Computed values

Calculations on orthorhombic iridium(IV) sulfide (space group Pnma) (single point on the r2SCAN geometry) with PBEsol with its own U and V yield a calculated band-gap energy of 0.39 eV. As measured, it has an optical gap of 0.9 eV (300 K, direct).